DFT results

Task: estimate the PET-OMat-S (machine-learned potential) result for NaLi2As in Fm-3m.
Answer: energy of formation -0.60 eV per atom

Q: What does PET-OMAD-S (machine-learned potential) give for SnIn2 in Fm-3m?
A: The energy of formation is 0.06 eV per atom.

Task: estimate the DFT (PBEsol) result for NbSiC2 in P-4m2.
Answer: energy of formation 0.24 eV per atom

Q: What does DFT (PBEsol) give for RuPdSi2 in P4/mmm?
A: The energy of formation is -0.48 eV per atom.

Task: estimate the MACE-MPA-0 (machine-learned potential) result for NiRuAl in P3m1.
Answer: energy of formation -0.20 eV per atom

Task: estimate the DFT (PBE) result for CsO3Br in R3m.
Answer: energy of formation -0.57 eV per atom
In experiments on it, the formation enthalpy is -89.82 kcal/mol, or -0.779 eV/atom (298 K).

Task: estimate the DFT (PBEsol) result for WIrGe2 in Fm-3m.
Answer: energy of formation 0.11 eV per atom

Task: estimate the DFT-LDA result for NbNi2Al in Fm-3m.
Answer: energy of formation -0.47 eV per atom

Task: estimate the DFT (r2SCAN) result for TiMoN in I41md.
Answer: energy of formation -0.91 eV per atom

Q: What does DFT (PBEsol) give for ordered Ta0.5Nb0.5N in P-6m2?
A: The energy of formation is -1.33 eV per atom.

Task: estimate the DFT (r2SCAN) result for ScAgS2 in P3m1.
Answer: energy of formation -1.43 eV per atom

Q: What does DFT (PBEsol) give for zeta′-Au5Sn?
A: The energy of formation is -0.06 eV per atom.
In the lab, it shows a formation enthalpy of -34.8 kJ/mol (ζ′, hcp).

Q: What does SCAN give for Pb2MgS2Se in P-3m1 (remark: doubtful: it includes the strain energy of another functional's geometry)?
A: The energy of formation is -0.88 eV per atom.

Task: estimate the PET-OMat-S (machine-learned potential) result for NaAlSi in F-43m.
Answer: energy of formation 0.08 eV per atom

Q: What does DFT (PBE) give for Li2AlZn in F-43m (1/1 superlattice)?
A: The energy of formation is -0.23 eV per atom.

Task: estimate the DFT (PBEsol) result for CoNi3Al4 in Im-3m.
Answer: energy of formation -0.65 eV per atom

Task: estimate the MACE-MPA-0 (machine-learned potential) result for Ta2VMoC2 in P3m1.
Answer: energy of formation -0.46 eV per atom

Task: estimate the DFT (PBE) result for TaWMo2 in Fm-3m (remark: doubtful: it includes the strain energy of another functional's geometry).
Answer: energy of formation -0.12 eV per atom

Task: estimate the PET-MAD-S 1.6 (machine-learned potential) result for HfTaNbN3 in I4mm.
Answer: energy of formation -1.41 eV per atom

Q: What does DFT (r2SCAN) give for YAuGe in P63mc?
A: The energy of formation is -0.93 eV per atom.

Task: estimate the RPBE result for ordered Cd0.5Hg0.5Se in P3m1.
Answer: energy of formation -0.53 eV per atom

Task: estimate the DFT-LDA result for ordered In0.75Al0.25Sb in P-43m.
Answer: energy of formation -0.13 eV per atom

Task: estimate the LAK result for WSiC2 in R3m (remark: doubtful: it includes the strain energy of another functional's geometry).
Answer: energy of formation 0.32 eV per atom

Q: What does PET-OMAD-S (machine-learned potential) give for AlGaP2 in P-4m2?
A: The energy of formation is -0.48 eV per atom.